Calculated properties

r²SCAN run on an O vacancy with added H and F near the interface of amorphous SiO2 on amorphous InGaZnO4 (model 2), 6.6 Å into the amorphous InGaZnO4 from interface 1 (remark: one site in one model; a nearby site is lower; a lower state of another sort isn't counted; a lower structure may be missing; not checked against measurements) finished: binding energy (positive if bound) relative to a free H atom and a free F atom (charge +2 before and after) = 8.85 eV, binding energy (positive if bound) relative to a free H atom and a free F atom (Fermi level at the VBM of amorphous InGaZnO4) = 8.85 eV, binding energy (positive if bound) relative to a free H atom and a free F atom (Fermi level at mid-gap of amorphous InGaZnO4) = 8.85 eV
HSE run on V_O+H+F near the interface of amorphous HfO2 on amorphous InGa3Zn2O8, 0.7 Å into the amorphous InGa3Zn2O8 from interface 1 (remark: one site in one model; a nearby site is lower; a lower state of another sort isn't counted; a lower structure may be missing; not checked against measurements) finished: binding energy (positive if bound) relative to a free H atom and a free F atom (charge +2 before and after) = 7.08 eV, binding energy (positive if bound) relative to a free H atom and a free F atom (Fermi level at the VBM of amorphous InGa3Zn2O8) = 7.08 eV, binding energy (positive if bound) relative to a free H atom and a free F atom (Fermi level at mid-gap of amorphous InGa3Zn2O8) = 7.08 eV, binding energy (positive if bound) relative to a free H atom and a free F atom (Fermi level at the CBM of amorphous InGa3Zn2O8) = 7.08 eV
HSE run on an O vacancy with added H and F near the interface of amorphous Al2O3 on amorphous InGaZnO4, 1.5 Å into the amorphous InGaZnO4 from interface 1 (remark: one site in one model; a nearby site is lower; a lower state of another sort isn't counted; a lower structure may be missing; not checked against measurements) finished: binding energy (positive if bound) relative to a free H atom and a free F atom (charge +2 before and after) = 8.40 eV, binding energy (positive if bound) relative to a free H atom and a free F atom (Fermi level at the VBM of amorphous InGaZnO4) = 8.40 eV, binding energy (positive if bound) relative to a free H atom and a free F atom (Fermi level at mid-gap of amorphous InGaZnO4) = 8.40 eV, binding energy (positive if bound) relative to a free H atom and a free F atom (Fermi level at the CBM of amorphous InGaZnO4) = 8.40 eV
HISS run on O vacancy with added H and F near the interface of amorphous Al2O3 on bixbyite In2O3(001), 0.1 Å into the amorphous Al2O3 from interface 1 (remark: one site in one model; a nearby site is lower; a lower state of another sort isn't counted; a lower structure may be missing; not checked against measurements) finished: binding energy (positive if bound) relative to a free H atom and a free F atom (charge +2 before and after) = 8.52 eV, binding energy (positive if bound) relative to a free H atom and a free F atom (Fermi level at the VBM of bixbyite In2O3) = 8.52 eV, binding energy (positive if bound) relative to a free H atom and a free F atom (Fermi level at mid-gap of bixbyite In2O3) = 8.52 eV
r²SCAN run on V_O+H+F near the interface of amorphous HfO2 on amorphous InGaZn4O7, 0.2 Å into the amorphous HfO2 from interface 1 (remark: one site in one model; the defect moves or rebonds away from this site; a lower structure may be missing; includes a wider rearrangement of the stack; not checked against measurements) finished: binding energy (positive if bound) relative to a free H atom and a free F atom (charge +2 before and after) = 7.33 eV, binding energy (positive if bound) relative to a free H atom and a free F atom (Fermi level at the VBM of amorphous InGaZn4O7) = 7.33 eV, binding energy (positive if bound) relative to a free H atom and a free F atom (Fermi level at mid-gap of amorphous InGaZn4O7) = 7.33 eV, binding energy (positive if bound) relative to a free H atom and a free F atom (Fermi level at the CBM of amorphous InGaZn4O7) = 7.33 eV
r²SCAN run on an O vacancy with added H and F near the interface of amorphous Al2O3 on amorphous InGaZn4O7, 0.2 Å into the amorphous Al2O3 from interface 1 (remark: one site in one model; a nearby site is lower; a lower state of another sort isn't counted; a lower structure may be missing; not checked against measurements) finished: binding energy (positive if bound) relative to a free H atom and a free F atom (charge +2 before and after) = 8.01 eV, binding energy (positive if bound) relative to a free H atom and a free F atom (Fermi level at the VBM of amorphous InGaZn4O7) = 8.01 eV, binding energy (positive if bound) relative to a free H atom and a free F atom (Fermi level at mid-gap of amorphous InGaZn4O7) = 8.01 eV, binding energy (positive if bound) relative to a free H atom and a free F atom (Fermi level at the CBM of amorphous InGaZn4O7) = 8.01 eV
HISS run on an O vacancy with added H and F near the interface of amorphous HfO2 on amorphous In3GaZn2O8, 0.5 Å into the amorphous In3GaZn2O8 from interface 1 (remark: one site in one model; not checked against measurements) finished: binding energy (positive if bound) relative to a free H atom and a free F atom (charge 0 before and after) = 7.27 eV, binding energy (positive if bound) relative to a free H atom and a free F atom (Fermi level at the CBM of amorphous In3GaZn2O8) = 7.27 eV
HSE run on V_O+H+F near the interface of amorphous HfO2 on amorphous In2O3, 0.0 Å into the amorphous HfO2 from interface 1 (remark: one site in one model; a lower structure may be missing; not checked against measurements) finished: binding energy (positive if bound) relative to a free H atom and a free F atom (charge +2 before and after) = 8.61 eV, binding energy (positive if bound) relative to a free H atom and a free F atom (Fermi level at the VBM of amorphous In2O3) = 8.61 eV, binding energy (positive if bound) relative to a free H atom and a free F atom (Fermi level at mid-gap of amorphous In2O3) = 8.61 eV, binding energy (positive if bound) relative to a free H atom and a free F atom (Fermi level at the CBM of amorphous In2O3) = 8.61 eV